## the reaction N2O* → N2* + O* on Rh(111) precovered with 2.5 Me-amd per nm², 1.57 nm² cell, Me-amd: N,N'-dimethylacetamidinate
harmonic transition-state theory on RPBE//rev-vdW-DF2 results
remark: the reactant is unbound in this method, so this means little
decadic logarithm of the forward rate coefficient in s⁻¹ at 200 °C: 12.0
decadic logarithm of the forward rate coefficient in s⁻¹ at 300 °C: 12.1
decadic logarithm of the forward rate coefficient in s⁻¹ at 400 °C: 12.2

## bare Mo(110), band of the antisymmetric Si-C stretch of CH3 bonded to Mo and Si (one mode per cell) at the reacting site before the step Cl* + SiMe3* → SiMe3Cl (earlier: SiMe3Cl dissociates at its bond to Cl), 1.1 nm² cell
r2SCAN+rVV10 results
average length of the bonds undergoing the stretching vibration: 1.917 Å
Cartesian force constant of the bonded pair projected onto the bond axis: 10.0 eV/Å²

## amorphous SiO2 with 4.1 OH/nm², band of the Hf-O stretch of OH bonded to Hf (one mode per cell) at the reacting site after the step (O)2HfCl2* + H2O → (O)2HfCl(OH)* + HCl (earlier: HfCl4 binds at O-H and loses Cl as HCl, then the grafted group loses Cl as HCl to another O-H), 1.5 nm² cell
rev-vdW-DF2 results
remark: not checked against measurements; one small patch, and a learned potential made the glass; the product may have lower forms; less sure, as it couples to atoms that were held
absolute IR intensity A per cell (E-field perpendicular to the surface): 100 km/mol

## thermal ALD of ZrAl3 on Al-terminated D023-ZrAl3(110) from ZrCpCl3, then AlI3, then H2, doses: 10 Pa for 2 s then 100 Pa for 10 s then 100 Pa for 10 s, with 5 s purges
a mean-field microkinetic model on r2SCAN+rVV10//rev-vdW-DF2 (worse than guessing on published processes) results
remark: this model missed its lab check; the model has no sink for the precursor's carbon, so any that stays limits growth; saturation is unsure, as dense layers rebuild the surface; no growth of ZrAl3, with solid ZrC favoured; that may be false, as this functional puts deposition too far uphill
net number of Al atoms deposited per unit area per cycle at 200 °C: -0.0086 atoms/nm²
net number of Zr atoms deposited per unit area per cycle at 200 °C: 0.00 atoms/nm²
net number of Al atoms deposited per unit area per cycle at 300 °C: -0.077 atoms/nm²
net number of Zr atoms deposited per unit area per cycle at 300 °C: -0.026 atoms/nm²

## ScF3(100) (5-fold-coordinated site), ligand transfer F* + AlCl(CH3)2 → CH3* + AlFCl(CH3), which hands CH3 to a top Sc atom (originally bonded to 5 F; already with 1 CH3 in place of as many F), 1.62 nm² cell
r2SCAN+rVV10 results
remark: other bonds change too
ZPE correction to E_a (from the adsorbed state): -0.08 eV
ZPE correction to E_TS (referenced to separated reactants): -0.02 eV

## NH2/NH-terminated β-Si3N4(0001) (6.0 NH2 nm⁻², 6.0 NH nm⁻²), band of the bend of NH bonded to two Si (one mode per cell) at the reacting site after the step N-HfCl(NH2)2* + NH3 → N-Hf(NH2)3* + HCl (earlier: HfCl4 binds at N-H and loses Cl as HCl, then NH3 replaces the grafted group's Cl with NH2, releasing HCl (twice)), 1.5 nm² cell
rev-vdW-DF2 results
remark: such values missed their lab check in r2SCAN+rVV10; the product may have lower forms
harmonic wavenumber: 1183 cm^-1

## amorphous In-Ga-Zn oxide (In:Ga:Zn = 4:1:1), O atom (neighbours Ga at 1.83 Å (which has 4 O), In at 2.06 Å (5 O), In at 2.11 Å (5 O); 2.66 Å from the defect) at an O vacancy (charge +2; the missing O was bonded to 2 In and 1 Ga; nearest metals In at 2.3 Å, Ga at 2.6 Å, In at 2.8 Å, Zn at 3.0 Å and In at 3.8 Å), 1 eV broadening, energy scale calibrated to ZnO's measured peak
LAK with a full core hole on r2SCAN geometries results
remark: such values missed their lab check; a learned potential made the glass
O K-edge onset energy (σ = 0.25 Mb): 531.64 eV
E_centroid (O K-edge XAS, 528–548 eV): 538.36 eV
energy position of peak 1 of 3 in the O K-edge X-ray absorption near-edge structure: 533.3 eV
O K-edge XAS peak position (peak 2 of 3): 537.1 eV
photon energy at the 3rd of 3 O K-edge absorption maxima: 539.1 eV

## As_Al near the Al2O3/cation-terminated In0.5Ga0.5As(001) interface, 1.5 Å into the amorphous Al2O3 from interface 1, the upper cation-terminated (001) face of In0.5Ga0.5As against Al2O3, at a site bonded to 4 O
HSE06 results
remark: one site in one model; includes a wider rearrangement of the stack; not converged with the cell's size; this method missed its lab check
Hubbard U of the defect level, U_eff, with q = -1 as the middle charge state: -0.01 eV

## SiH2(OH)-SiH3 + HF + H3O⁺ (aqueous Si–Si cleavage, Si cluster model), 3 further explicit waters, etchant at 1 mol/L, its parts already together, associative path
ωB97M-V/SMD//B3LYP-D4 results
remark: this method missed its lab check
overall free-energy barrier ΔG‡ (25 °C, largest climb from the reactants or any earlier minimum): 105.4 kJ/mol
lg(k/s⁻¹) per bond from Eyring theory at 25 °C and c(preassociated etchant) = 1 mol/L: -5.7

## F-terminated Si(100)-(2×1), one F per dimer atom, etch step F(g) → F (on the site's own Si), with the surface's Ge-Si (the named bond) parted (the first reaction of F• near the Si-Ge back bond of (*Ge)2(*SiF)SiF; Ge in place of two of the site's Si neighbours), 1.18 nm² cell
HSE06-D3(BJ)//r2SCAN+rVV10 with a ωB97M-V cluster correction results
remark: r2SCAN+rVV10 missed its lab check on barriers; a barrierless path may exist; a lower path may exist; another bond may react more easily; semilocal DFT tends to lower or remove radicals' barriers; the etchant has already bound at the start; the path was followed in a higher electronic state; the saddle may be that of another motion
E_a from the initial state of the path: 0.29 eV
E_TS − E_separated reactants: -2.14 eV

## regular Si-Si bond plus Cl near the Si4O5N2-on-Si(001) interface, 1.0 Å into the Si from interface 1
HISS results
remark: one site in one model; shallow levels aren't counted; the passivant doesn't stay bonded at the defect
ground-state charge state in the p-type limit (E_F at the Si VBM): 1 e
q(E_F = E_C), Si: -1 e

## InF3(s) (R-3c), etch reaction InF3(s) + 2 Hacnac(g) → InF(acnac)2(g) + 2 HF(g) (acnac = 4-iminopent-2-en-2-olate)
rev-vdW-DF2//r2SCAN+rVV10 results
remark: only r2SCAN+rVV10 has a lab check's verdict
energy change of the overall reaction per etched atom: 1.90 eV

## polar Pca2₁ HfO2 containing Nd on 6.25% of cation sites together with compensating O-site vacancies on 1.56% of O sites, clamped to the polar phase's (001) plane at 0% biaxial strain, in its own lowest orientation, one quasi-random Hf30Nd2O63 cell
r2SCAN+rVV10 results
remark: not checked against measurements; 4f levels left out
calculated E_g (counting any defect levels): 3.86 eV

## monoclinic ZrO2 (P21/c), N on O's site next to Ti on Zr's site, in its lowest form at each charge
DD-r2SCAN results
remark: not checked against measurements
relaxation volume in charge state -1 with the Fermi level at the valence band maximum: -2.4 Å³
relaxation volume (charge state -1, electron reservoir at the CBM): -2.7 Å³
biaxial strain coefficient of the formation energy ((001) plane, tensile strain positive) in charge state -1, Fermi energy at the valence-band maximum: 75 meV/%
strain derivative of the defect formation energy under uniaxial tension along [100], charge state -1, Fermi level at the VBM: -22 meV/%

## F-terminated m-HfO2(-111) (18.3 F nm⁻²), surface Hf atom (bonded to 7 O and F; 5.5 Å below the adsorbate-free surface's top heavy atom) beside intact adsorbed NMe3, coverage 0.76 per nm²
r2SCAN ΔSCF on r2SCAN+rVV10 geometries results
remark: its lab check passed, but had no case like this; the surface is metastable, as it has a lower form; a bond of the surface opens; less sure for a transition metal in a compound
Hf 4f7/2 relative binding energy (substrate line set to zero): 0.11 eV
initial-state part of BE(Hf 4f7/2) − BE(substrate Hf 4f7/2): 0.16 eV
relaxation contribution to the Hf 4f7/2 chemical shift with respect to the substrate peak: -0.05 eV

## fluorinated w-ZnO(0001) bearing 5.6 bridging F per nm², etch step *ZnF2 + HCl(g) → *ZnF2-Cl + H (on 1 F), where Cl is shared with Zn (HCl splitting its H-Cl bond), 1.08 nm² cell
HSE06-D3(BJ)//r2SCAN+rVV10 results
remark: not checked against measurements; other bonds change too; the polar slab has an unscreened field; the product isn't quite the equation's
E(product) − E(separated reactants): -1.21 eV